Q: What does r2SCAN+D3(BJ) give for HfTiTeS₂Se (space group P1)?
A: The energy of mixing from HfTiS3Se and HfTiTe3Se in the Cm structure is 27.60 meV/atom.